Computed values

formula & symmetry & system & functional & remark & result & observed \\
\hline
B1 yttrium nitride & - & - & GGA-PBEsol & - & B$_0$ 171 GPa & - \\
Co$_2$AgAl$_3$ & No. 8 & external pressure of 3 GPa & GGA-PBE & - & density of states N(E) averaged over approximately E$_F$ ± 0.2 eV 0.535 states/eV per atom & - \\
WC-type molybdenum mononitride & No. 187 & (0001) biaxial strain, ε = +0.8% & LDA & - & density of states N(E) averaged over approximately E$_F$ ± 0.2 eV 0.528 states/eV per atom; mean carrier speed at the Fermi energy 6.370 10⁵ m/s; total energy per atom referenced to zero strain 2.741 meV per atom; average in-plane stress (σ$_{xx}$ + σ$_{yy}$)/2 (tensile > 0) 5.369 GPa & - \\
wurtzite mercury sulfide & No. 186 & - & r²SCAN & doubtful: it includes the strain energy of another functional's geometry & total energy with respect to the Cmcm structure -237.1 meV per atom & - \\
Sn$_3$Ge$_6$Si & No. 160 & +1% equibiaxial strain in (0001), other strain components zero & LDA & - & density of states N(E) averaged over approximately E$_F$ ± 0.2 eV 0.044 states/eV per atom; total energy per atom referenced to zero strain 2.425 meV per atom; average in-plane stress (σ$_{xx}$ + σ$_{yy}$)/2 (tensile > 0) 1.457 GPa & - \\
InAlSb$_2$ & No. 115 & uniaxial [100] strain of -1% & GGA-PBEsol & - & volume 31.7 Å^3/atom & - \\
In$_2$PSb & No. 123 & - & GGA-PBEsol & - & volume 24.1 Å^3/atom & - \\
MgZnO$_2$ & No. 166 & - & SevenNet-l3i5+D3(BJ) (machine-learned potential) & - & volume 9.6 Å^3/atom & - \\
sodium iodide & No. 225 & (110) biaxial strain, ε = +2.4% & GGA-PBEsol & - & calculated E$_g$ (direct) 3.425 eV & unstrained NaI (Fm-3m): band gap 5.9 eV (300 K, Tl-activated scintillator) \\
MgZnAl$_4$O$_8$ & No. 216 & - & MACE-MPA-0 (machine-learned potential) & - & longitudinal sound velocity v$_l$ (polycrystalline) 9.033 km s⁻¹; aggregate shear-wave velocity V$_S$ 4.991 km s⁻¹; Debye temperature derived from elastic moduli 775.5 K & - \\
WMoS$_2$Se$_2$ & No. 156 & - & PBE+D3(BJ) & - & volume 18.5 Å^3/atom & - \\
HfTiSi2 & P21/m & +1% biaxial strain in the (100) plane & MACE-MPA-0 (machine-learned potential) & - & volume 16.3 Å^3/atom & - \\
YInSc$_5$N$_7$ & No. 8 & - & GGA-PBEsol & - & minimum first-shell distance around Y 2.335 Å; maximum first-shell bond length around yttrium 2.359 Å & - \\
TaNbN2 & P-6m2 & +3% biaxial strain in the (0001) plane, other dimensions held & GGA-PBEsol & - & density of states N(E) averaged over approximately E$_F$ ± 0.2 eV 0.220 states/eV per atom; mean carrier speed at the Fermi energy 4.641 10⁵ m/s; total energy per atom referenced to zero strain 47.42 meV per atom; average in-plane stress (σ$_{xx}$ + σ$_{yy}$)/2 (tensile > 0) 22.79 GPa & - \\
Cs3LuBr6 & Fm-3m & at 1 GPa & PET-OMAD-S (machine-learned potential) & - & volume 41.1 Å^3/atom & - \\
GeCSi$_6$ & No. 8 & (100) biaxial strain, ε = -3.6% & rSCAN & - & density of states N(E) averaged over approximately E$_F$ ± 0.2 eV 0.094 states/eV per atom & - \\
Sn$_2$Ge$_2$Se$_5$S$_3$ & - & 2D form, ε$_{biax}$ = -1.2% in plane & LDA & doubtful: the gap is so narrow that the bands may be inverted & harmonic mean of the directional hole effective masses 0.334 m_0 & - \\
aluminum niobate & No. 113 & - & GGA-PBE & doubtful: it includes the strain energy of another functional's geometry & enthalpy of formation -2.65 eV per atom & - \\
W$_2$MoGeSi$_5$ & No. 8 & - & SevenNet-0 (machine-learned potential) & - & frequency of the lowest Γ-point optical mode (negative values denote imaginary frequencies) 70.37 cm^-1 & - \\
Ir$_2$NiSi$_6$ & No. 71 & - & r²SCAN & - & density of states N(E) averaged over approximately E$_F$ ± 0.2 eV 0.239 states/eV per atom & - \\
MnFePtNi & No. 47 & uniaxial [100] strain of -1.5% & PET-OMat-S (machine-learned potential) & - & total energy per atom referenced to zero strain 0.952 meV per atom; tension-positive uniaxial stress -1.600 GPa & - \\
Zr3Al3C5 & P63/mmc & +3% uniaxial strain along [0001] & r²SCAN & - & density of states N(E) averaged over approximately E$_F$ ± 0.4 eV 0.087 states/eV per atom; total energy per atom referenced to zero strain 11.39 meV per atom; tension-positive uniaxial stress 9.777 GPa & - \\
Ni$_2$Cu$_2$N & No. 123 & - & GGA-PBEsol & - & cell length a 3.770 Å; cell length c 3.641 Å; calculated density 8.293 g/cm3; average distance from each atom to its closest neighbor 2.006 Å; minimum first-shell distance around Ni 1.821 Å; maximum first-shell bond length around nickel 2.666 Å & - \\
scandium aluminate & No. 140 & constrained to the YAlO$_3$ lattice & GGA-PBE & doubtful & harmonic mean of the directional hole effective masses 1.118 m_0 & - \\
Cu$_2$InGaO$_4$ & No. 51 & uniaxial [001] strain of +4.5% & HSE06 & - & calculated band gap 1.60 eV & - \\
TaNi$_3$Cu$_3$Ga & No. 47 & - & MACE-MPA-0 (machine-learned potential) & - & frequency of the lowest Γ-point optical mode (negative values denote imaginary frequencies) 96.83 cm^-1 & - \\
PZT 50/50 & No. 160 & - & GGA-PBEsol & - & aggregate shear-wave velocity V$_S$ 2.039 km s⁻¹; Debye temperature derived from elastic moduli 289.3 K & - \\
Y$_2$Ni$_3$Ga$_9$ & No. 63 & - & GGA-PBE & - & cell length a 12.85 Å; unit-cell parameter b 7.452 Å; cell length c 9.485 Å & - \\
Nd$_2$PdO$_4$ & No. 139 & - & SevenNet-0 (machine-learned potential) & - & B$_0$ 132 GPa & - \\
Mn$_2$SSe & No. 166 & AFM, alternating (0001) planes & RPBE & - & largest atomic spin magnetic moment 4.150 μ_B & - \\
Hg$_2$AsCl & No. 160 & - & GGA-PBEsol & - & density of states N(E) averaged over approximately E$_F$ ± 0.2 eV 0.168 states/eV per atom & - \\
CdZnSSe & No. 156 & external pressure of 1 GPa & PET-OMAD-S (machine-learned potential) & - & frequency of the lowest Γ-point optical mode (negative values denote imaginary frequencies) 32.89 cm^-1 & - \\